{"compound": "Li3Cl2Br", "space_group": "C2/m", "system": "Te substituting for Br, 1 in 5", "method": "DFT (r2SCAN)", "lattice constant a [Å]": 6.454, "lattice constant b [Å]": 11.30, "lattice constant c [Å]": 3.647, "mean distance from the doped site to its 6 nearest neighbours [Å]": 2.820, "change in volume per atom [%]": 3.163}
{"compound": "GaSn", "space_group": "P6_3/mmc", "system": "(10-10)-oriented surface, thickness t = 15.3 Å", "method": "DFT (PBE)", "work function [eV]": 4.09}
{"compound": "ordered W0.5Mo0.5Te2", "space_group": "P-6m2", "system": "neutral vacancy on the W sublattice, 24-atom cell, μi = μi(pure element)", "method": "vdW-DF", "remark": "doubtful: it includes the strain energy of another functional's geometry", "formation energy [eV]": 1.70}
{"compound": "Cs2Al2S3O", "space_group": "R-3m", "method": "DFT (PBE)", "volume [Å³/atom]": 28.6}
{"compound": "Hf2Zr2C3N", "space_group": "R-3m", "method": "PET-OMat-S (machine-learned potential)", "remark": "without LO-TO splitting", "highest zone-center phonon frequency [cm-1]": 670}
{"compound": "Mo", "space_group": "Im-3m", "system": "(110) surface, 17.6 Å film", "method": "DFT-LDA", "density of states within about 0.2 eV of the Fermi level [states/eV per atom]": 0.765}
{"compound": "ruthenium (Ru)", "system": "(10-10)-oriented surface, thickness t = 9.3 Å", "method": "DFT (PBE)", "density of states within about 0.2 eV of the Fermi level [states/eV per atom]": 1.385}
{"compound": "Sn3Si2Ge11", "space_group": "Pm", "method": "DFT (PBEsol)", "volume [Å³/atom]": 24.5}